trigonal TeAsI (P3m1, No. 156); HSE06+D3; calculated band gap: 1.45 eV
monoclinic YGe₂ (C2/m, No. 12); r²SCAN; volume: 21.9 Å³/atom
β-oxygen (O), biaxially strained by +1% in the (0001) plane; HSE06+D3 (remark: doubtful: two programs disagree under rVV10); volume: 19.4 Å³/atom
cubic ZrTiTa₁₂W₂ (Fm3̄, No. 202), uniaxially strained by +1% along [110]; r²SCAN; density: 15.17 g/cm³; mean distance to the nearest neighbour: 2.694 Å; shortest distance from W to its first shell of neighbours: 2.924 Å; longest distance from W to its first shell of neighbours: 2.970 Å; mean transverse strain: -0.382 %
monoclinic Rh₂Co (Cm, No. 8), 120° spin-spiral state; PBEsol; largest spin moment on one atom: 1.477 μB; density of states within about 0.4 eV of the Fermi level: 1.746 states/eV per atom
monoclinic C₁₈H₁₉Br₂FeN₆O₃S₂ (Cc, No. 9); HSE06 (remark: doubtful: it includes the strain energy of another functional's geometry); energy of formation: -0.16 eV/atom
monoclinic CdHg₃Ge₂Si₂P₈ (C2, No. 5); PET-OMAD-S (machine-learned potential); bulk modulus: 74 GPa
monoclinic VNbO₄ (P2₁/m, No. 11), under +4.5% shear between [001] and [100]; SCAN; largest spin moment on one atom: 1.621 μB
monoclinic HfCl₄ (P2/c, No. 13), biaxially strained by -2% in the (001) plane; PET-MAD-S 1.6+D3(BJ) (machine-learned potential); energy relative to the unstrained cell: 1.787 meV/atom; mean in-plane stress, positive in tension: -0.546 GPa
hexagonal CrS (P6₃/mmc, No. 194); PET-OMat-S (machine-learned potential) (remark: not the ground state); energy of formation: -0.47 eV/atom; vs experiment: CrS (phase not stated): formation enthalpy = -150.5 kJ/mol (298.15 K)
SnMoS₄, 2D sheet, biaxial strain ε_∥ = +1.6%; PET-MAD-S 1.6 (machine-learned potential); energy relative to the unstrained cell: 5.753 meV/atom; mean in-plane stress, positive in tension: 1.601 N/m
rhombohedral Hf₂Re₃Fe (R3̄m, No. 166); PBEsol; density of states within about 0.2 eV of the Fermi level: 0.896 states/eV per atom; spin polarisation near the Fermi level: -15.53 %; largest spin moment on one atom: 1.924 μB
rhombohedral Ga₂B₂P₃Sb (R3m, No. 160), +4.5% (0001) biaxial strain, out-of-plane dimension fixed; TPSSh; calculated band gap: 0.79 eV
tetragonal CrPd₂Ag (P4/mmm, No. 123), at a pressure of 16 GPa; rVV10; orbital moment of the most magnetic element: 0.014 μB
monoclinic TlCu₃Se₂ (C2/m, No. 12), biaxially strained by +1.5% in the (001) plane; HSE06; longest distance from Se to its first shell of neighbours: 2.805 Å; strain normal to the (001) plane: -1.913 %
monoclinic As₂SSe₂ (C2/m, No. 12), at a pressure of 0.5 GPa; PET-OMat-S+D3(BJ) (machine-learned potential); volume: 22.1 Å³/atom